AgInGa4TeS3Se4 (space group Cm) | r²SCAN+D4 | electron effective mass: 0.18 m_e
KC2S2 (space group I4/mmm) | optB88-vdW | bulk modulus: 14 GPa
ZrTa2N (space group P4/nmm) | vdW-DF2 | calculated band gap: 0.00 eV
Sn4TiS4Se6 (space group P3m1), +2.25% biaxial strain in the (0001) plane, other dimensions held | r²SCAN+D3(BJ) | mean distance to the nearest neighbour: 2.635 Å | shortest distance from Sn to its first shell of neighbours: 2.614 Å | longest distance from Sn to its first shell of neighbours: 2.706 Å
Ti2CuPd5 (space group I4/mmm) | EAM (force field) | bulk modulus: 136 GPa
Zn3InAlSe5S (space group R3) | GGA-PBEsol | static dielectric constant: 10.4
Sr4PbTeSe4 (space group I4/m) | GGA-PBEsol | volume: 30.7 Å³/atom
Mo2S2SeTe (space group Cm) | HSE06+D3(BJ) | calculated band gap: 0.91 eV
full-Heusler HfPd2Sn | r²SCAN+D3(BJ)+SOC | density of states within about 0.2 eV of the Fermi level: 0.373 states/eV per atom | mean Fermi velocity: 5.558 10⁵ m/s
Ca2SSe (space group R-3m), +0.75% biaxial strain in the (0001) plane | PET-OMAD-S (machine-learned potential) | volume: 24.0 Å³/atom
CdHgZn2S4 (space group I-4) | r²SCAN+D3(BJ) | volume: 22.0 Å³/atom
RaS2 (space group C2/c), -0.8% biaxial strain in the (001) plane | HISS | volume: 31.5 Å³/atom